First-principles data

Compound; Space group; Case; Theory; Remark; Result
tetragonal tellurium diiodide; P42/mnm; at 1 GPa; SevenNet-0+D3(BJ) (machine-learned potential); doubtful: it relaxed to a cell whose proportions differ from the given one's by over 8%; volume 38.7 Å³ per atom
hexagonal NaHg2; P6/mmm; -; DFT-PBE; -; "density of states within about 0.2 eV of the Fermi energy 0.336 states/eV per atom; average electron speed at the Fermi level 9.661 10⁵ m/s"
GdN; Fm-3m; +1% biaxial strain in the (110) plane, other dimensions held; PET-OMat-S (machine-learned potential); without LO-TO splitting; highest optical phonon frequency at Γ 60 cm-1
Fe6PtNi; P4/mmm; -; EAM (force field); doubtful: it relaxed to a cell whose proportions differ from the given one's by over 8%; min. optical phonon freq. at Γ (imag. as negative) 99.94 cm-1
tetragonal In2GaAs3; I-4m2; (001) plane strained biaxially by -1.6%; DFT-PBE; without LO-TO splitting; highest optical phonon frequency at Γ 242 cm-1
tetragonal MgAl2; I4/mmm; at 4 GPa; DFT-PBEsol; -; "density of states within about 0.2 eV of the Fermi energy 0.386 states/eV per atom; average electron speed at the Fermi level 10.70 10⁵ m/s"
monoclinic ordered LiGa0.5Al0.5O2; C2/m; (001) plane strained biaxially by +2%; PBE+D3; -; "strain energy per atom 5.312 meV atom⁻¹; average in-plane stress (tensile positive) 4.742 GPa"
rhombohedral ordered FeSn0.25Si0.75; R3; -; MACE-MPA-0 (machine-learned potential); -; "shear modulus (VRH average) 83.71 GPa; modulus of elasticity (Hill average) 212.1 GPa; elastic modulus C11 270.0 GPa; elastic modulus C12 99.80 GPa; elastic modulus C13 92.78 GPa; elastic modulus C33 255.8 GPa"